Calculated properties

Formula, Symmetry, Theory, Remark, Highest Γ-point phonon frequency [1/cm]
ordered InP0.5Sb0.5, No. 8, DFT (PBEsol), without LO-TO splitting, 308
MgSn4ZnO6, No. 8, SevenNet-l3i5+D3(BJ) (machine-learned potential), without LO-TO splitting, 539
FeZn2, No. 63, DFT (PBEsol), without LO-TO splitting, 273
CoPt4Ni4, No. 139, MACE-MPA-0 (machine-learned potential), without LO-TO splitting, 202
MgRh3In2, Cmmm, PET-OMAD-S (machine-learned potential), without LO-TO splitting, 291
Cd2HgS2Te, No. 44, DFT (PBEsol), without LO-TO splitting, 274
Ag4CuIn, P4/mmm, MACE-MPA-0 (machine-learned potential), without LO-TO splitting, 162
MnFeS3, P21/m, MACE-MPA-0 (machine-learned potential), without LO-TO splitting, 309
BaScAuTe3, P21/m, DFT (PBEsol), without LO-TO splitting, 231
MnSn4Te5, No. 79, DFT (PBEsol), not the ground state; without LO-TO splitting, 130
TiRuIrAl, F-43m, DFT (PBEsol), without LO-TO splitting, 329
CaLa2Ru, No. 12, PET-MAD-S 1.6 (machine-learned potential), without LO-TO splitting, 179
MnAuCuAl, F-43m, MACE-MPA-0 (machine-learned potential), without LO-TO splitting, 239
RuIr4Co3, No. 123, PET-OMat-S (machine-learned potential), without LO-TO splitting, 258
Pt3Pd2Ga, No. 12, DFT (PBEsol), without LO-TO splitting, 246
Fe4Ni5, No. 139, DFT (PBEsol), without LO-TO splitting, 284